Computed values

the HCl* → Cl* + H* elementary step on the (110) facet of Mo₃Si (Si termination, 8.9 C/nm² precoverage) (1.35 nm² cell) was studied in harmonic transition-state theory on r2SCAN+rVV10//rev-vdW-DF2 (remark: the same calculation in rev-vdW-DF2 missed its lab check on clean surfaces' barriers; the surface itself rearranges; may include a further rebuilding of the surface), where its log10 of the forward rate constant in s⁻¹ (200 °C) equals 11.1, its log10 of the forward rate constant in s⁻¹ (300 °C) equals 11.3, its log10 of the forward rate constant in s⁻¹ (400 °C) equals 11.4 and its log10 of the backward rate constant in s⁻¹ (300 °C, per site at unit coverages) equals -3.6.
the Si–N scission of a water-solvated silicon nitride cluster (Si(NHSiH₃)F₂-NHSiH₃) by H₃PO₄ in combination with the H₃O⁺ cation (3 further explicit waters, etchant at 1 mol/L, its parts already together, an alternative to the lowest path found, associative path) was studied in r2SCAN-D4/SMD//B3LYP-D4 (remark: this method missed its lab check; ωB97M-V's Si-N barriers are far below those from measured etch rates), where its Gibbs energy barrier at 25 °C (largest rise from the reactants or any minimum reached first) equals 51.9 kJ/mol.
A Ga atom (bonded to 4 O; to 5 O without the defect; 3.44 Å from the defect) at interstitial H (charge +1; as a hydroxyl; nearest metals Ga at 2.4 Å, Ga at 2.4 Å, Ga at 2.8 Å, Ga at 3.0 Å and Ga at 3.3 Å) in Ga₂O₃ in the amorphous state was studied in HSE06 on r2SCAN geometries (remark: such values missed their lab check; a learned potential made the glass; the sign means little, as η is near 1), where its quadrupole coupling C_Q of ⁷¹Ga equals -6.1 MHz.
NiCp(NO) adsorbed on Si-terminated NiSi2(111) precovered with 7.8 Cl per nm² (1.15 nm² cell) was studied in RPBE//rev-vdW-DF2 (remark: the same calculation in rev-vdW-DF2 missed its lab check on clean surfaces; an adsorbed state may be short-lived; it binds differently on the clean surface), where its change in adsorption energy from the clean surface (positive if weaker) equals 0.32 eV.
Within r2SCAN, an O atom (of a hydroxyl; neighbours Zn at 2.18 Å (which has 5 O), In at 2.24 Å (5 O), In at 2.25 Å (5 O); H at 0.986 Å; 0.99 Å from the defect) at interstitial H (charge +1; as a hydroxyl; nearest metals Zn at 2.3 Å, Zn at 2.3 Å, Zn at 2.6 Å, In at 2.6 Å and In at 2.8 Å) in amorphous ternary oxide containing indium and zinc in a mole ratio of 1 to 1 (remark: such values missed their lab check; a learned potential made the glass) is found to have a quadrupole coupling C_Q of ¹⁷O of -4.45 MHz and a field-gradient asymmetry η of 0.66.
Within G0W0@ωB97X-D3(BJ)//ωB97X-D3(BJ), gaseous PH2(SiMe3) (name: (trimethylsilyl)phosphine) is found to have a binding energy of occupied level 7 (counted from the highest, with levels of like energy grouped) of 14.0 eV, a binding energy of occupied level 8 (counted from the highest, with levels of like energy grouped) of 14.6 eV, a binding energy of occupied level 9 (counted from the highest, with levels of like energy grouped) of 15.6 eV and a binding energy of occupied level 10 (counted from the highest, with levels of like energy grouped) of 20.0 eV.
Within TASK on r2SCAN geometries, Y-doped cubic SrTiO₃ (Pm-3m) with 12.5% of the Sr sites substituted (2.1×10²¹ cm⁻³) (periodic array of neutral dopants, at the undoped r2SCAN lattice, no spin-orbit coupling) (remark: not checked against measurements; forms that distort the whole host were lower) is found to have a dopant scattering potential for electrons (rms matrix element times cell volume, between states 0.80 Å⁻¹ apart and 0.09 eV from the band edge) of 5 eV Å³.
the first intermediate in the aqueous cleavage of the Si-N bond of Si(NH2)F2-N(SiH3)2 (a cluster model of silicon nitride) by H2F3⁻ (3 further explicit waters, etchant at 1 mol/L, associative path; at this point: adduct) was studied in B3LYP-D4/C-PCM, where its Si-N distance (bond to the leaving group) equals 1.743 Å.
Within r2SCAN+rVV10, originally adsorbate-free Si(100) with buckled dimer rows in p(2×2) order, with 10.2 S nm⁻² added by adsorption (1.18 nm² cell) (remark: a rebuilt layer, which a real surface needn't reach; from a provisional projection) is found to have a mean ICOHP of the intact back bonds to Si before the modification (surface Si bonded to 1 S of the added atoms) of -5.28 eV and a mean ICOHP of the intact back bonds to Si after the modification (surface Si bonded to 1 S of the added atoms) of -5.35 eV.
The band of the umbrella of CH3 bonded to N (2 modes per cell) at the reacting site before the step SiMe3* → SiMe2* + Me* (earlier: SiMe3(NMe2) dissociates at its bond to NMe2) on bare Ru(0001) (1.0 nm² cell) was studied in r2SCAN+rVV10 (remark: such values missed their lab check in r2SCAN+rVV10), where its harmonic wavenumber (intensity-weighted mean) equals 1448 cm-1 and its harmonic wavenumber with D in place of H equals 1059 cm-1.
the reaction Zr(CH3)2(Cp)* → Zr(CH3)(Cp)* + CH3* on Si-terminated ZrSi2(021) (axes c < a < b) was studied in optB88-vdW//rev-vdW-DF2 (remark: this method puts whole depositions too far uphill), where its reaction energy (each species adsorbed separately) equals -1.07 eV.
Bi on As's site in cubic BAs [F-43m] (in the growth that favours it most, with chemical potentials relative to the elements of -0.05 eV for Bi and 0 eV for As) was studied in r2SCAN with HSE06 band edges (remark: not checked against measurements), where its formation energy with Fermi level at valence band top (charge 0) equals 2.68 eV and its formation energy with Fermi level in mid gap equals 2.68 eV.